Computed values

Compound; System; Method; Si-Si bond length of the newly formed bond in the product [angstrom]; new Si-H bond length in the product [angstrom]
H-terminated Si(001)-(2×1) under +1.5% in-plane strain; "reaction Si2H6(g) + H* → SiH3* + SiH4(g) (exchange with a surface group; the molecule's Si atom gives one of its own H atoms to the leaving group, and takes the surface's) at a surface Si atom, 2.44 nm² surface cell"; r2SCAN+rVV10; 2.34; 1.49